Calculated properties

| formula | symmetry | theory | remark | result |
|---|---|---|---|---|
| celsian (BaAl$_2$Si$_2$O$_8$) | - | HSE06 | - | calculated least direct gap 6.67 eV |
| (10-11) SrMg$_2$Bi$_2$ surface | P-3m1, No. 164 | r2SCAN | - | ionization energy 3.89 eV |
| Sr(N3)2 | P21/m | r²SCAN+rVV10 | - | calculated band gap 4.31 eV |
| Ca2AlTiO5 | Ima2 | r2SCAN | the magnetic order is undecided | largest atomic moment 0.64 μB; magnetisation 0.11 T; size of the spin polarisation at Fermi level 95 %; lead of parallel spins over the best other order 0.0 meV per magnetic atom |
| BiIn$_{24}$Al$_7$N$_{32}$ | P1, No. 1 | HSEsol | - | calculated band gap with spin-orbit coupling 1.02 eV; density 6.66 g/cm³; energy above competing phases 88 meV/atom |
| YSiO | P4/nmm, No. 129 | r2SCAN | - | density 4.11 g/cm³; energy above competing phases 153 meV/atom; cohesive energy 6.09 eV/atom; states at Fermi level 0.19 per eV per atom |
| Cs$_3$Mo$_2$Cl$_9$ | P6$_3$/mmc, No. 194 | r²SCAN+U+rVV10 | - | density 3.70 g/cm³; energy above competing phases -79 meV/atom |
| ScCuIn$_2$ | I4/mmm, No. 139 | r2SCAN | - | energy of formation -0.38 eV/atom |
| ThGeO4 | I41/amd | HSE06 | - | calculated least direct gap 5.94 eV; calculated band gap with spin-orbit coupling 5.68 eV |
| (10-11) CaCu$_3$MnRu$_3$O$_{12}$ surface | R-3, No. 148 | r2SCAN | on the first side of (10−11), O next to Cu and Mn, H to O | energy of H2O's fragments side by side in r2SCAN -1.70 eV |
| Sr$_3$Ge$_2$B$_6$O$_{16}$ | P-1, No. 2 | r2SCAN | - | net moment 0.00 μB/atom |
| NaBeSb | P6$_3$/mmc, No. 194 | r2SCAN | - | net moment 0.00 μB/atom |
| Fe$_3$Ni$_{13}$ | P4/mmm, No. 123 | r2SCAN | - | density 8.97 g/cm³; energy above competing phases 6 meV/atom; cohesive energy 4.75 eV/atom; states at Fermi level 0.75 per eV per atom |
| Cs$_2$GeTe$_4$ | Pnma, No. 62 | r2SCAN | - | energy of formation -0.72 eV/atom |
| CuBe2GaTe4 | I-42m | HSE06 | - | calculated least direct gap 2.30 eV; calculated band gap with spin-orbit coupling 1.36 eV |
| (130) Cd$_2$ZnSe$_3$ surface | Imm2, No. 44 | r2SCAN | - | surface energy 0.49 J/m2 |